r2SCAN run on Lu3O4I in R-3m finished: average volume per atom = 16 Å³ per atom
PBE run on PbPtS in P2₁3 finished: density = 11.44 g/cc, decomposition energy (negative if stable) = 73 meV per atom, cohesive energy of the solid = 4.19 eV per atom, total density of states (TDOS) at E_F = 0.071 per eV per atom